* La2TeI2 in No. 166: r2SCAN+rVV10 spectral position of the reflectivity minimum 400 nm, reflectivity at the bottom of the spectral dip 8 %